Simulation summary

Task: estimate the r2SCAN+D3(BJ) result for HfSnSSe3 in P3m1 (+2% biaxial strain in the (0001) plane).
Answer: strain component in the direction normal to (0001) -1.254 %

Q: What does PBEsol give for Ga₂In₂P₃As in R3m (ε_biax = -1.5% in the (0001) plane)?
A: The strain component in the direction normal to (0001) is 0.836 %.

Q: What does PBEsol give for Al₃PAs₂ in P3m1 (ε_biax = -2.4% in the (0001) plane)?
A: The strain component in the direction normal to (0001) is 1.361 %.

Task: estimate the r2SCAN result for Ru4Ge3Si in R3 (+1% biaxial strain in the (0001) plane).
Answer: strain component in the direction normal to (0001) -0.542 %

Task: estimate the r2SCAN result for ordered Sn₁.₅Ge₀.₅C in P6₃mc (ε_biax = -2.25% in the (0001) plane).
Answer: strain component in the direction normal to (0001) 0.982 %

Task: estimate the PBE result for PbSiGe2 in P3m1 (-0.75% biaxial strain in the (0001) plane).
Answer: strain component in the direction normal to (0001) 0.402 %

Task: estimate the PBEsol result for Mn₂Co₃S₂ in R3̄m (ε_biax = -1.5% in the (0001) plane).
Answer: strain component in the direction normal to (0001) 1.024 %

Q: What does r2SCAN give for GeC in P3m1 (-3% biaxial strain in the (0001) plane)?
A: The strain component in the direction normal to (0001) is 0.686 %.